DFT results

rhombohedral Ba6S15SeV4 (space group R3c) by r2SCAN → shear modulus 10 GPa, Young's modulus 27 GPa
tetragonal Ge2O7Sr3 (space group I4/mmm) by r2SCAN → shear modulus 96 GPa, Young's modulus 237 GPa
tetragonal BeGa2GeN4 (space group I-42m) by r2SCAN → shear modulus 129 GPa, Young's modulus 318 GPa
rhombohedral Ag3AsIn4S6 (space group R3) by r2SCAN → shear modulus 17 GPa, Young's modulus 46 GPa
K2Mn2VO4(AsO4) (space group R3) by r²SCAN+U → shear modulus 25 GPa, Young's modulus 66 GPa
BiScTeO6 (space group P-31c) by r2SCAN → shear modulus 65 GPa, Young's modulus 168 GPa
PbNb2O6 (space group C2/c) by r2SCAN → shear modulus 53 GPa, Young's modulus 137 GPa; vs expt.: PbNb2O6 (phase not stated): Young's modulus = 34 GPa (ceramic)
trigonal LiS2Sc (space group P3m1) by r²SCAN+rVV10 → shear modulus 16 GPa, Young's modulus 44 GPa